Computed values

Task: estimate the B3LYP-D4/C-PCM result for the first transition state in the aqueous cleavage of the Ga-O bond of Ga(OH)2(H2O)-OIn(OH)2(H2O) (a cluster model of an oxide of In, Ga, Zn or Sn, such as IGZO or ITO) by oxalic acid (3 further explicit waters, etchant at 1 mol/L, a path on which the metal first binds the new group; at this point: Ga-O forms).
Answer: magnitude of the imaginary frequency 63 cm-1

Q: What does ωB97X-D3(BJ) give for the first-order saddle point on the gas-phase ligand-exchange pathway from SiHI2CH2CH3 + Zn(C2H5)2 to SiI2(CH2CH3)2 + ZnH(C2H5) (singlet path)?
A: The magnitude of the imaginary frequency is 114 cm-1, the Si-Zn distance (additional bond between the two reactants) is 2.51 Å, the Si-Zn Mayer bond order (additional bond between the two reactants) is 0.31 and the total Hirshfeld charge on the first reactant's atoms is -0.20 e.

Q: What does ωB97X-D3(BJ) give for the transition state of the gas-phase addition Mo((CH3)3CN)2Cl2 + BH3 → MoH(BH2NC(CH3)3)((CH3)3CN)Cl2 (singlet path, step 2 of 2)?
A: The magnitude of the imaginary frequency is 280 cm-1, the Mo-B distance (additional bond between the two reactants) is 2.34 Å, the Mo-B Mayer bond order (additional bond between the two reactants) is 0.36, the Mo-H distance (additional bond between the two reactants) is 2.27 Å, the Mo-H Mayer bond order (additional bond between the two reactants) is 0.14 and the total Hirshfeld charge on the first reactant's atoms is 0.04 e.

Task: estimate the ωB97X-D3(BJ) result for the transition state of the gas-phase abstraction Ru(MeCp)2 + NH2 → Ru(cyclo[C(CH2)CHCHCHCH])(MeCp) + NH3 (doublet path).
Answer: magnitude of the imaginary frequency 1833 cm-1, total Hirshfeld charge on the first reactant's atoms 0.06 e and net spin population on the first reactant's atoms 0.47

Task: estimate the ωB97X-D3(BJ) result for the transition state for the gas-phase abstraction reaction Pt(CH3)2(CO)2 + OH → Pt(CH2)(CH3)(CO)2 + H2O (doublet path).
Answer: magnitude of the imaginary frequency 257 cm-1, total Hirshfeld charge on the first reactant's atoms 0.08 e and net spin population on the first reactant's atoms 0.29

Q: What does ωB97X-D3(BJ) give for the first-order saddle point on the gas-phase protolysis pathway from Ti(OH)2F2 + H2O to Ti(OH)3F + HF (singlet path)?
A: The magnitude of the imaginary frequency is 474 cm-1 and the total Hirshfeld charge on the first reactant's atoms is -0.06 e.

Q: What does ωB97X-D3(BJ) give for the transition state of the gas-phase protolysis TiCpCl3 + N2H4 → Ti(NH2NH)CpCl2 + HCl (singlet path, step 1 of 2)?
A: The magnitude of the imaginary frequency is 70 cm-1, the Cl-H distance (additional bond between the two reactants) is 2.17 Å, the Cl-H Mayer bond order (additional bond between the two reactants) is 0.16 and the total Hirshfeld charge on the first reactant's atoms is -0.38 e.

Task: estimate the ωB97X-D3(BJ) result for the first-order saddle point on the gas-phase protolysis pathway from Sn(CH3)4 + PH3 to Sn(CH3)3(PH2) + CH4 (singlet path).
Answer: magnitude of the imaginary frequency 1445 cm-1, Sn-H distance (additional bond between the two reactants) 2.02 Å, Sn-H Mayer bond order (additional bond between the two reactants) 0.17 and total Hirshfeld charge on the first reactant's atoms 0.27 e

Task: estimate the ωB97X-D3(BJ) result for the first-order saddle point on the gas-phase protolysis pathway from Al(C2H5)(CH3O)2 + CH3OH to Al(CH3O)3 + C2H6 (singlet path).
Answer: magnitude of the imaginary frequency 1289 cm-1, Al-H distance (additional bond between the two reactants) 1.79 Å, Al-H Mayer bond order (additional bond between the two reactants) 0.14 and total Hirshfeld charge on the first reactant's atoms -0.05 e

Q: What does ωB97X-D3(BJ) give for the transition state of the gas-phase protolysis Si(CH3)3(N(CH3)2) + HBr → SiBr(CH3)3 + HN(CH3)2 (singlet path, step 2 of 2)?
A: The magnitude of the imaginary frequency is 104 cm-1 and the total Hirshfeld charge on the first reactant's atoms is 0.20 e.

Task: estimate the ωB97X-D3(BJ) result for the transition state of the gas-phase protolysis MoHCp(CO)3 + HCOOH → MoH(HCOO)(CO)3 + CpH (singlet path).
Answer: magnitude of the imaginary frequency 1360 cm-1 and total Hirshfeld charge on the first reactant's atoms 0.13 e

Q: What does ωB97X-D3(BJ) give for the transition state of the gas-phase oxidative addition Cu(acac) + Si2H6 → Cu(SiH3)2(acac) (singlet path; acac: acetylacetonate)?
A: The magnitude of the imaginary frequency is 167 cm-1 and the total Hirshfeld charge on the first reactant's atoms is -0.02 e.

Q: What does ωB97X-D3(BJ) give for the transition state of the gas-phase oxidative addition Ir(C2H4)(acac) + CH4 → IrH(C2H4)(acac)(CH3) (singlet path, step 2 of 2; acac: acetylacetonate)?
A: The magnitude of the imaginary frequency is 556 cm-1 and the total Hirshfeld charge on the first reactant's atoms is -0.05 e.

Task: estimate the ωB97X-D3(BJ) result for the transition state of the gas-phase oxygen transfer CuI + N2O → CuOI + N2 (singlet path) (remark: spin-contaminated).
Answer: magnitude of the imaginary frequency 714 cm-1, Cu-N distance (additional bond between the two reactants) 2.02 Å, Cu-N Mayer bond order (additional bond between the two reactants) 0.40, total Hirshfeld charge on the first reactant's atoms 0.17 e and magnitude of the net spin population on the first reactant's atoms 0.54

Task: estimate the B3LYP-D4/C-PCM result for the transition state in the aqueous cleavage of the Nb-O bond of NbO(OH)2-ONbO(OH)2 (a cluster model of Nb2O5) by water (3 further explicit waters, in pure water, hydrolysis; at this point: Nb-O breaks).
Answer: magnitude of the imaginary frequency 80 cm-1

Q: What does ωB97X-D3(BJ) give for the transition state of the gas-phase protolysis Pt(CH3)3Cp + HBr → Pt(CH3)2CpBr + CH4 (singlet path, step 1 of 2)?
A: The magnitude of the imaginary frequency is 738 cm-1, the Pt-H distance (additional bond between the two reactants) is 1.90 Å, the Pt-H Mayer bond order (additional bond between the two reactants) is 0.16 and the total Hirshfeld charge on the first reactant's atoms is 0.46 e.

Task: estimate the ωB97X-D3(BJ) result for the transition state of the gas-phase abstraction Ru(chd)(CO)3 + O → Ru(cyclo[CH2CHCHCHCHCH])(CO)3 + OH (triplet path; chd: 1,3-cyclohexadiene).
Answer: magnitude of the imaginary frequency 1664 cm-1, Ru-O distance (additional bond between the two reactants) 1.99 Å, Ru-O Mayer bond order (additional bond between the two reactants) 0.86, total Hirshfeld charge on the first reactant's atoms 0.35 e and net spin population on the first reactant's atoms 1.33

Task: estimate the ωB97X-D3(BJ) result for the proton-transfer transition state of the gas-phase ligand exchange Co(CH2CHCH2)(CO)3 + HN(CH3)2 → Co(N(CH3)2)(CO)3 + CH3CHCH2 (singlet path).
Answer: magnitude of the imaginary frequency 1376 cm-1 and total Hirshfeld charge on the first reactant's atoms -0.05 e

Q: What does ωB97X-D3(BJ) give for the transition state of the gas-phase reaction Al(CH3CH(CH3)O)(CH3)2 + Si(OH)3(Si(OH)3) → Al(CH3CH(CH3)O)(Si(OH)3)(CH3) + Si(OH)3(CH3) (singlet path, step 1 of 2; second reactant: a molecular model of an oxygen vacancy, which is an Si-Si bond; surface modeled: silica) (remark: another of the model's groups binds in the highest saddle, which may lie too low)?
A: The magnitude of the imaginary frequency is 175 cm-1, the Al-O distance (shorter additional bond between the two reactants) is 1.92 Å, the Al-O Mayer bond order (shorter additional bond between the two reactants) is 0.59, the Al-O distance (longer additional bond between the two reactants) is 1.99 Å, the Al-O Mayer bond order (longer additional bond between the two reactants) is 0.54 and the total Hirshfeld charge on the first reactant's atoms is -0.16 e.

Q: What does ωB97X-D3(BJ) give for the transition state of the gas-phase ligand exchange Ti(CH3CH(CH3)O)4 + SiH2Cl2 → Ti(CH3CH(CH3)O)3Cl + SiH2ClOCH(CH3)2 (singlet path)?
A: The magnitude of the imaginary frequency is 71 cm-1 and the total Hirshfeld charge on the first reactant's atoms is 0.16 e.

Q: What does ωB97X-D3(BJ) give for the transition state of the gas-phase ligand exchange Ta(N(CH3)2)5 + AlH(CH3)2 → TaH(N(CH3)2)4 + Al(N(CH3)2)(CH3)2 (singlet path, step 2 of 2)?
A: The magnitude of the imaginary frequency is 109 cm-1, the Ta-Al distance (additional bond between the two reactants) is 2.87 Å, the Ta-Al Mayer bond order (additional bond between the two reactants) is 0.16, the N-Al distance (additional bond between the two reactants) is 2.40 Å, the N-Al Mayer bond order (additional bond between the two reactants) is 0.26 and the total Hirshfeld charge on the first reactant's atoms is 0.20 e.

Task: estimate the ωB97X-D3(BJ) result for the transition state of the gas-phase abstraction Cu(P(CH3)3)(acac) + NH2 → Cu(P(CH2)(CH3)2)(acac) + NH3 (doublet path; acac: acetylacetonate).
Answer: magnitude of the imaginary frequency 1139 cm-1, Cu-N distance (additional bond between the two reactants) 1.99 Å, Cu-N Mayer bond order (additional bond between the two reactants) 0.64, total Hirshfeld charge on the first reactant's atoms 0.11 e and net spin population on the first reactant's atoms 0.88

Task: estimate the ωB97X-V result for the first-order saddle point on the gas-phase ligand-exchange pathway from RuHF4 + BH3 to RuH2F3 + BH2F (quartet path, step 2 of 2).
Answer: magnitude of the imaginary frequency 146 cm-1, total Hirshfeld charge on the first reactant's atoms -0.15 e and net spin population on the first reactant's atoms 2.74

Q: What does ωB97X-D3(BJ) give for the first-order saddle point on the gas-phase ligand-exchange pathway from RhF6 + SiCl4 to RhClF5 + SiCl3F (quartet path, step 2 of 2)?
A: The magnitude of the imaginary frequency is 82 cm-1, the total Hirshfeld charge on the first reactant's atoms is -0.22 e and the net spin population on the first reactant's atoms is 2.08.

Q: What does ωB97X-V give for the gas-phase silylation TS for MoOF4 + SiH2Cl2 → MoO(SiHCl2)F3 + HF (singlet path)?
A: The magnitude of the imaginary frequency is 1268 cm-1, the Mo-H distance (additional bond between the two reactants) is 1.96 Å, the Mo-H Mayer bond order (additional bond between the two reactants) is 0.22 and the total Hirshfeld charge on the first reactant's atoms is -0.08 e.

Task: estimate the ωB97X-D3(BJ) result for the transition state of the gas-phase oxygen transfer Ir(hfac)(CO)2 + N2O → IrO(hfac)(CO)2 + N2 (singlet path, step 1 of 2; hfac: hexafluoroacetylacetonate).
Answer: magnitude of the imaginary frequency 719 cm-1 and total Hirshfeld charge on the first reactant's atoms 0.20 e

Q: What does ωB97X-D3(BJ) give for the first-order saddle point on the gas-phase protolysis pathway from SnH(CH3)3 + H2 to SnH2(CH3)2 + CH4 (singlet path)?
A: The magnitude of the imaginary frequency is 1871 cm-1, the Sn-H distance (additional bond between the two reactants) is 1.94 Å, the Sn-H Mayer bond order (additional bond between the two reactants) is 0.25 and the total Hirshfeld charge on the first reactant's atoms is 0.13 e.

Q: What does ωB97X-D3(BJ) give for the transition state of the gas-phase protolysis B(CH3)2(OCH3) + CH3OH → B(CH3)(OCH3)2 + CH4 (singlet path)?
A: The magnitude of the imaginary frequency is 1400 cm-1, the B-H distance (additional bond between the two reactants) is 1.49 Å, the B-H Mayer bond order (additional bond between the two reactants) is 0.16 and the total Hirshfeld charge on the first reactant's atoms is -0.09 e.

Q: What does ωB97X-D3(BJ) give for the first-order saddle point on the gas-phase protolysis pathway from W(OH)F5 + H2O to W(OH)2F4 + HF (singlet path)?
A: The magnitude of the imaginary frequency is 400 cm-1 and the total Hirshfeld charge on the first reactant's atoms is -0.08 e.

Q: What does B3LYP-D4/C-PCM give for the first transition state in the aqueous cleavage of the Ti-N bond of Ti(OH)3-NHTi(OH)3 (a cluster model of the oxidised surface of a nitride of Ti) by HBr (3 further explicit waters, etchant at 1 mol/L, its parts already together, a path on which the metal first binds the new group; at this point: Ti-Br forms)?
A: The magnitude of the imaginary frequency is 37 cm-1.

Task: estimate the ωB97X-D3(BJ) result for the transition state of the gas-phase protolysis SiH2Cl2 + CH3CH2OH → SiH2ClOCH2CH3 + HCl (singlet path).
Answer: magnitude of the imaginary frequency 198 cm-1 and total Hirshfeld charge on the first reactant's atoms -0.25 e

Task: estimate the ωB97X-D3(BJ) result for the first-order saddle point on the gas-phase ligand-exchange pathway from TiH2F2 + SiH4 to TiH3F + SiH3F (singlet path).
Answer: magnitude of the imaginary frequency 195 cm-1, Ti-Si distance (additional bond between the two reactants) 2.91 Å, Ti-Si Mayer bond order (additional bond between the two reactants) 0.22 and total Hirshfeld charge on the first reactant's atoms -0.03 e